{"formula": "BaCrS₂", "sg": "#129", "xc": "HSE06", "calculated energy gap [eV]": 1.14}
{"formula": "NaBaBi", "sg": "Pnma", "xc": "HSE06+D3", "calculated energy gap [eV]": 1.07}